Rb2PI5 (space group I4mm) was studied in DFT-PBEsol, where its E_f equals -0.96 eV atom⁻¹.
Within DFT-PBEsol, LiZn2GaS4 (space group I-42m) is found to have an E_f of -0.93 eV atom⁻¹.
NbAu4 (space group C2/m) was studied in DFT-HSE06, where its E_f equals 0.01 eV atom⁻¹.
Within optB88-vdW, AuIn4AlTe8 (space group P-42m) is found to have an E_f of -0.31 eV atom⁻¹.
Within DFT-HSE06, PbSiS2Se2 (space group C2) is found to have an E_f of -0.34 eV atom⁻¹.
Zn2Hg3STe4 (space group Cm) was studied in DFT-HSE06, where its E_f equals -0.41 eV atom⁻¹.
Within optB88-vdW, In5AlAs6 (space group Pmm2) (remark: doubtful: it includes the strain energy of another functional's geometry) is found to have an E_f of -0.29 eV atom⁻¹.
Within DFT-HSE06, LuSb2O4Cl (space group P4/mmm) is found to have an E_f of -2.03 eV atom⁻¹.
Within r2SCAN+D3(BJ)-ATM, MgZr2Ir3 (space group P4/mmm) is found to have an E_f of -0.83 eV atom⁻¹.
Ca3Y2ScPt6 (space group C2) was studied in BEEF-vdW, where its E_f equals -1.04 eV atom⁻¹.
IrGe2 (space group Fm-3m) was studied in RPA@r2SCAN, where its E_f equals -0.16 eV atom⁻¹.
Sr2Zn3 (space group P-3m1) was studied in PBEsol+D3(BJ), where its E_f equals -0.11 eV atom⁻¹.
ZrNb2ReS8 (space group P3m1) was studied in DFT-r2SCAN (remark: doubtful: it includes the strain energy of another functional's geometry), where its E_f equals -1.09 eV atom⁻¹.
Within DFT-PBEsol, RbCa2Cl5 (space group Immm) is found to have an E_f of -2.36 eV atom⁻¹.
ordered Sn0.4Ge0.3Si0.3 (space group R3m) was studied in rev-vdW-DF2, where its E_f equals 0.15 eV atom⁻¹.
Within DFT-r2SCAN, Sr2CaBN3 (space group P4/mmm) is found to have an E_f of -1.15 eV atom⁻¹.